Computed values

Calculations on AlB2-type yttrium diboride (under uniaxial strain of +2% in the [11-20] direction) with PBEsol yield a density of states within about 0.2 eV of the Fermi energy of 0.325 states/eV per atom, an average Fermi velocity of 6.011 10⁵ m/s, a Drude ħω_p (rms average over x, y and z) of 5.175 eV, a direction-averaged ρλ of 11.62 10⁻¹⁶ Ω m², an E(ε) − E(0) of 5.132 meV atom⁻¹ and a uniaxial stress σ (positive in tension) of 6.846 GPa.
With r2SCAN, we obtain for diyttrium carbide (Y₂C) [R-3m, rhombohedral] (+3% strain along [0001], no Poisson relaxation) a density of states within about 0.2 eV of the Fermi energy of 0.792 states/eV per atom, an average Fermi velocity of 2.383 10⁵ m/s, a Drude ħω_p (rms average over x, y and z) of 2.438 eV, an intraband plasma energy for polarisation parallel to the basal plane of 2.820 eV, a bare c-axis plasma frequency ωp,c of 1.388 eV and a direction-averaged ρλ of 20.39 10⁻¹⁶ Ω m².
Calculations on AgCuSb₂ [P-3m1, trigonal] with PBE yield a density of states within about 0.2 eV of the Fermi energy of 0.428 states/eV per atom and an average Fermi velocity of 7.656 10⁵ m/s.
With PBEsol, we obtain for ScAu₂Mg [Fm-3m, cubic] a density of states within about 0.2 eV of the Fermi energy of 0.508 states/eV per atom, an average Fermi velocity of 7.394 10⁵ m/s, an arithmetic mean of the Voigt and Reuss shear moduli of 38.32 GPa, a Hill-averaged Young's modulus of 102.8 GPa, an elastic constant C11 of 137.5 GPa and an elastic constant C12 of 93.09 GPa.
Calculations on rock-salt scandium antimonide [Fm-3m, cubic] (ε_biax = +1% in the (110) plane) with PBEsol yield a density of states within about 0.2 eV of the Fermi energy of 0.185 states/eV per atom, an average Fermi velocity of 6.821 10⁵ m/s, a Drude ħω_p (rms average over x, y and z) of 2.978 eV, a direction-averaged ρλ of 38.63 10⁻¹⁶ Ω m², an E(ε) − E(0) of 1.924 meV atom⁻¹ and an average in-plane stress (tensile positive) of 1.254 GPa.
With RPBE, we obtain for Hf₂TiTaN₄ [I-4m2, tetragonal] a density of states within about 0.2 eV of the Fermi energy of 0.424 states/eV per atom.
Calculations on alpha-molybdenum diboride [P6/mmm, hexagonal] with rSCAN yield a density of states within about 0.2 eV of the Fermi energy of 0.480 states/eV per atom and an average Fermi velocity of 6.599 10⁵ m/s.
Calculations on TiRhIrAl [P4mm, tetragonal] with PBE yield a density of states within about 0.2 eV of the Fermi energy of 0.801 states/eV per atom and an average Fermi velocity of 3.013 10⁵ m/s.
With WC, we obtain for PtHg2 [P4/mmm] a density of states within about 0.2 eV of the Fermi energy of 0.301 states/eV per atom and an average Fermi velocity of 10.27 10⁵ m/s.
With RPBE+D3, we obtain for purple plague (AuAl2) [Fm-3m] a density of states within about 0.2 eV of the Fermi energy of 0.302 states/eV per atom and an average Fermi velocity of 10.95 10⁵ m/s.
With PBEsol, we obtain for rock-salt scandium phosphide [Fm-3m, cubic] a density of states within about 0.2 eV of the Fermi energy of 0.133 states/eV per atom, a Drude ħω_p (rms average over x, y and z) of 3.246 eV and a direction-averaged ρλ of 35.04 10⁻¹⁶ Ω m².
Calculations on A15 Nb3Sn [Pm-3n] with WC yield a density of states within about 0.2 eV of the Fermi energy of 1.444 states/eV per atom.